Computed values

LAK on r²SCAN geometries run on a-In-Ga-O (cation ratio In:Ga = 3:1), O atom (neighbours In at 2.02 Å (which has 6 O), In at 2.04 Å (5 O), In at 2.06 Å (4 O); 2.4 Å from the defect) at interstitial H (charge -1; as H on metal; nearest metals In at 1.9 Å, In at 2.0 Å, In at 3.2 Å, In at 3.4 Å and In at 3.5 Å) (remark: such values missed their lab check; a learned potential made the glass; usually not the lowest form at this charge) finished: oxygen-17 quadrupolar coupling C_Q = 5.20 MHz, electric field gradient asymmetry parameter = 0.44
LAK on r²SCAN geometries run on amorphous InGaZnO4, O atom (bonded to 2 In and 1 Ga; to 3 In and 1 Ga without the defect; 3.64 Å from the defect) at interstitial H (charge -1; as a hydroxyl; nearest metals Ga at 2.4 Å, Zn at 2.7 Å, In at 2.7 Å, Ga at 2.9 Å and Ga at 3.0 Å) (remark: such values missed their lab check; a learned potential made the glass; metals trap two of the electrons, and in HSE06 such forms are almost never as stable as charge +1; includes a lasting rearrangement of the glass) finished: oxygen-17 quadrupolar coupling C_Q = 4.50 MHz
HSE06 on r²SCAN geometries run on amorphous Ga2O3 (a-Ga2O3), O atom (bonded to 3 Ga; 3.12 Å from the defect) at an O vacancy holding one H (charge +1; as H on metal; the missing O was bonded to 4 Ga; nearest metals Ga at 1.8 Å, Ga at 2.1 Å, Ga at 2.2 Å, Ga at 2.3 Å and Ga at 3.4 Å) (remark: such values missed their lab check; a learned potential made the glass) finished: oxygen-17 quadrupolar coupling C_Q = 5.30 MHz
HSE06 on r²SCAN geometries run on a-In-Ga-O (cation ratio In:Ga = 1:1), O atom (bonded to 1 In and 2 Ga; 3.16 Å from the defect) at interstitial H (charge -1; as a hydroxyl; nearest metals In at 2.6 Å, In at 2.7 Å, Ga at 2.8 Å, In at 2.8 Å and In at 3.0 Å) (remark: such values missed their lab check; a learned potential made the glass; the structure isn't a minimum in HSE06; metals trap two of the electrons, and in HSE06 such forms are almost never as stable as charge +1; includes a lasting rearrangement of the glass) finished: oxygen-17 quadrupolar coupling C_Q = 4.91 MHz
HSE06 on r²SCAN geometries run on amorphous phase of In-Ga-Zn-O with 5:1:3 cation stoichiometry, O atom (bonded to 3 In and 1 Zn; 2.62 Å from the defect) at an O vacancy (charge 0; the missing O was bonded to 2 In, 1 Ga and 1 Zn; nearest metals Ga at 1.7 Å, Zn at 1.7 Å, In at 2.5 Å, In at 3.0 Å and Ga at 3.5 Å) (remark: such values missed their lab check; a learned potential made the glass; the sign means little, as η is near 1) finished: oxygen-17 quadrupolar coupling C_Q = -2.30 MHz
HSE06 on r²SCAN geometries run on amorphous In-Zn oxide (In:Zn = 2:1), O atom (bonded to 3 In and 1 Zn; to 4 In without the defect; 2.97 Å from the defect) at interstitial H (charge -1; as H on metal; nearest metals Zn at 1.7 Å, In at 1.8 Å, Zn at 3.0 Å, In at 3.2 Å and In at 3.3 Å) (remark: such values missed their lab check; a learned potential made the glass; usually not the lowest form at this charge; the sign means little, as η is near 1) finished: oxygen-17 quadrupolar coupling C_Q = -1.60 MHz
HSE06 on r²SCAN geometries run on amorphous phase of In-Ga-Zn-O with 3:1:2 cation stoichiometry, O atom (bonded to 3 In and 1 Zn at 1.97 to 2.28 Å), defect-free, quenched sample 2 (remark: such values missed their lab check; a learned potential made the glass; the sign means little, as η is near 1) finished: oxygen-17 quadrupolar coupling C_Q = -1.29 MHz
r²SCAN with semicore states run on a-In-Zn-O (cation ratio In:Zn = 1:1), O atom (bonded to 3 In and 1 Zn at 2.11 to 2.45 Å), defect-free, quenched sample 2 (remark: such values missed their lab check; a learned potential made the glass; the sign means little, as η is near 1) finished: oxygen-17 quadrupolar coupling C_Q = 3.38 MHz
HSE06 on r²SCAN geometries run on amorphous phase of In-Ga-Zn-O with 1:2:1 cation stoichiometry, O atom (bonded to 1 In and 2 Ga at 1.83 to 2.29 Å), defect-free, quenched sample 3 (remark: such values missed their lab check; a learned potential made the glass) finished: oxygen-17 quadrupolar coupling C_Q = 5.20 MHz
r²SCAN run on amorphous phase of In-Ga-Zn-O with 2:1:3 cation stoichiometry, O atom (bonded to 4 In; 3.80 Å from the defect) at an O vacancy (charge +2; the missing O was bonded to 2 In and 1 Zn; nearest metals Zn at 2.1 Å, In at 2.2 Å, In at 2.3 Å, In at 3.3 Å and Zn at 3.5 Å) (remark: such values missed their lab check; a learned potential made the glass) finished: oxygen-17 quadrupolar coupling C_Q = -1.63 MHz, electric field gradient asymmetry parameter = 0.76
r²SCAN run on amorphous In-Ga-Zn oxide (In:Ga:Zn = 5:1:6), O atom (bonded to 1 In and 3 Zn; 3.01 Å from the defect) at interstitial H (charge -1; as a hydroxyl; nearest metals Zn at 2.3 Å, Zn at 2.4 Å, Zn at 2.8 Å, Zn at 2.8 Å and In at 2.8 Å) (remark: such values missed their lab check; a learned potential made the glass; it may ionize in a larger cell; metals trap two of the electrons, and in HSE06 such forms are almost never as stable as charge +1; includes a lasting rearrangement of the glass; the sign means little, as η is near 1) finished: oxygen-17 quadrupolar coupling C_Q = -2.66 MHz, electric field gradient asymmetry parameter = 0.94
r²SCAN run on amorphous phase of In-Ga-Zn-O with 1:3:2 cation stoichiometry, O atom (bonded to 2 In and 1 Ga at 1.82 to 2.09 Å), defect-free, quenched sample 3 (remark: such values missed their lab check; a learned potential made the glass) finished: oxygen-17 quadrupolar coupling C_Q = 4.29 MHz, electric field gradient asymmetry parameter = 0.87
r²SCAN with semicore states run on amorphous phase of In-Ga-Zn-O with 4:1:1 cation stoichiometry, O atom (bonded to 3 In and 1 Zn at 2.01 to 2.41 Å), defect-free, quenched sample 1 (remark: such values missed their lab check; a learned potential made the glass) finished: oxygen-17 quadrupolar coupling C_Q = 1.54 MHz
r²SCAN run on amorphous phase of In-Ga-Zn-O with 1:1:2 cation stoichiometry, O atom (bonded to 1 In, 1 Ga and 1 Zn; 2.85 Å from the defect) at interstitial H (charge -1; as H on metal; nearest metals Ga at 1.6 Å, Zn at 2.1 Å, Zn at 3.0 Å, In at 3.2 Å and Zn at 3.3 Å) (remark: such values missed their lab check; a learned potential made the glass; usually not the lowest form at this charge; includes a lasting rearrangement of the glass) finished: oxygen-17 quadrupolar coupling C_Q = 4.41 MHz, electric field gradient asymmetry parameter = 0.82
r²SCAN run on amorphous In-Ga-Zn oxide (In:Ga:Zn = 3:1:1), O atom (bonded to 3 In and 1 Zn; 3.29 Å from the defect) at an O vacancy holding one H (charge +1; as H on metal; the missing O was bonded to 3 In and 1 Ga; nearest metals Ga at 1.7 Å, In at 2.3 Å, In at 2.6 Å, In at 2.7 Å and In at 3.3 Å) (remark: such values missed their lab check; a learned potential made the glass; the sign means little, as η is near 1) finished: oxygen-17 quadrupolar coupling C_Q = -2.73 MHz, electric field gradient asymmetry parameter = 0.97
r²SCAN run on amorphous phase of In-Ga-Zn-O with 4:2:3 cation stoichiometry, O atom (bonded to 2 In and 2 Zn; 2.76 Å from the defect) at an O vacancy holding one H (charge +1; as H on metal; the missing O was bonded to 2 In and 1 Ga; nearest metals Ga at 1.7 Å, In at 2.2 Å, In at 2.3 Å, Zn at 2.7 Å and Zn at 3.5 Å) (remark: such values missed their lab check; a learned potential made the glass) finished: oxygen-17 quadrupolar coupling C_Q = 2.24 MHz, electric field gradient asymmetry parameter = 0.84